Calculated properties

When the (11-20) surface of Mg2Cd2S3Te in P3m1 (8.4 Å film) is calculated with r2SCAN, the E$_{vac}$ − E$_{VBM}$ is 5.77 eV.

When neutral interstitial Zn ($\mathrm{Zn_{i}}$) in Se5 Y6 Zn1 in No. 12 (36-atom host supercell) is calculated with LDA, the DOS within ~0.4 eV of E$_{F}$ is 0.422 states/eV per atom.